First-principles data

| formula | symmetry | case | method | softest optical mode frequency at q = 0 (negative if unstable) [cm⁻¹] |
|---|---|---|---|---|
| orthorhombic AlNbO4 (aluminum niobium oxide) | Cmmm | +3% uniaxial deformation along [001], cell otherwise fixed | SevenNet-l3i5 (machine-learned potential) | -164.9 |
| trigonal TiTa2Nb3N6 (titanium tantalum niobium nitride) | P3m1 | - | PET-MAD-S 1.6 (machine-learned potential) | 73.56 |
| Mg3Ag2S4 | P-43m | - | PBE+D3(BJ) | 56.79 |
| Li3Zr2Ir3B | R3m | - | PET-OMAD-S (machine-learned potential) | 78.31 |
| trigonal InGaAlN3 (indium gallium aluminum nitride) | P3m1 | - | SevenNet-l3i5 (machine-learned potential) | 95.35 |
| hexagonal PbGe3 (lead germanide) | P-6m2 | - | PET-OMat-S (machine-learned potential) | 29.41 |
| monoclinic AlAs5Ga7N3 | Cm | - | MACE-MPA-0 (machine-learned potential) | 59.18 |
| B1 BrCs | - | (001) biaxial strain, ε = -4.5% | MACE-MPA-0 (machine-learned potential) | 57.73 |
| cubic Lu-Au-Al compound LuAuAl | F-43m | - | DFT (PBEsol) | 131.5 |
| wurtzite Si0.5Ge0.5 | P6_3mc | -2.25% uniaxial deformation along [1-100], cell otherwise fixed | PW91 | 68.94 |
| tetragonal Mn-Fe-Co-Ni compound MnFeCo3Ni3 | P4mm | - | MACE-MPA-0 (machine-learned potential) | 136.8 |
| trigonal Al4As5Ga2Sb | P3m1 | - | PET-OMat-S (machine-learned potential) | 36.43 |